{"compound": "brookite TiO2 with 1 Pb for Ti and 1 O vacancy in 8 formula units", "system": "lowest arrangement found, stress-free", "method": "DFT-LDA", "remark": "the same calculation in r2SCAN+rVV10 missed its lab check; the rutile cell is partly reconstructed; these methods wrongly put other TiO2 phases below rutile; the brookite cell's phonons weren't tested", "total energy with respect to the rutile phase [meV per formula unit]": -20.3}